First-principles data

Calculations on RuPt2Ni3Si6 [P4mm] with SevenNet-l3i5 (machine-learned potential) (remark: doubtful: it relaxed to a cell whose proportions differ from the given one's by over 8%) yield an elastic stiffness constant C11 of 160.4 GPa, an elastic stiffness constant C12 of 178.9 GPa, an elastic stiffness constant C13 of 82.09 GPa, an elastic stiffness constant C33 of 173.9 GPa and an elastic stiffness constant C44 of 40.55 GPa.